Computed values

Calculations on Pt4NiCu5 (110) (No. 12) (10.9 Å thick layer) with SevenNet-l3i5 (machine-learned potential) yield a surface energy of 1.9 J/m^2.
Calculations on Ta2Ni3Al (10-10) (No. 194) (4.2 Å thick layer) with EAM (force field) yield a surface energy of 2.1 J/m^2.
With PBEsol, we obtain for FrAuI2Cl (100) (No. 139) (8.1 Å thick layer) a surface energy of 0.1 J/m^2.
Calculations on the (100) surface of BaIrCu (C2/m) (5.3 Å film) with MS1 (remark: doubtful: it includes the strain energy of another functional's geometry) yield a surface energy of 0.6 J/m^2.